First-principles data

trigonal SnCdBi8Ge6Se20 (P3m1) (nonmagnetic calculation) was studied in r2SCAN+rVV10, where its mass density equals 6.89 g/cm³ and its atomization energy per atom equals 3.23 eV per atom. Within r2SCAN, orthorhombic GaAsO4 (Cmmm) is found to have a mass density of 6.06 g/cm³, a formation energy ΔE_cp relative to the most competing phases of 34 meV atom⁻¹ and an atomization energy per atom of 4.46 eV per atom. Measurements on GaAsO4 (hexagonal, P3121) find a density of 4.2 g/cm³ (calculated from X-ray cell). orthorhombic LaOS (Cmce) was studied in r2SCAN+rVV10, where its shallow-acceptor binding energy (hydrogenic effective-mass model) equals 129.2 meV, its hydrogenic acceptor radius equals 3.9 Å, its donor level depth E_C − E_D (hydrogenic model) equals 116.1 meV, its effective donor Bohr radius a_D equals 4.18 Å and its static permittivity ε_s in the screened Coulomb potential of a point charge equals 14.6. Within r2SCAN, Mn6Fe7 (I4/mmm) is found to have a mean energy for a set of vacant lattice sites of 1.58 eV.